Calculated properties

## Bi2S3, nanosheet
PBEsol+D3(BJ) results
calculated electronic band gap: 1.13 eV

## Ag2InSn (space group P2/m, No. 10), 1/1 superlattice
PBE+D3(BJ) results
heat of formation: 0.02 eV per atom

## Al4P2AsSb (space group Cm, No. 8)
PBEsol results
hole eff. mass (directional harmonic avg.): 0.254 m₀

## TaTiNb2C2 (space group P3m1, No. 156), 1/1 superlattice
vdW-DF-cx results
remark: doubtful: it includes the strain energy of another functional's geometry
heat of formation: -0.63 eV per atom

## HfZrTi2Si2Ge2 (space group Pm), 1 + 1 superlattice
PET-MAD-S 1.6 (machine-learned potential) results
B_0: 126 GPa

## D0a MoNi3
PBE results
N(E) within ~0.4 eV of E_F: 0.839 states/eV per atom

## AgGaSeTe (space group P3m1, No. 156)
PBEsol results
mean atomic volume: 21.9 Å³ per atom

## zinc-blende AlP
LDA results
B_0: 87 GPa
measured: bulk modulus 95 GPa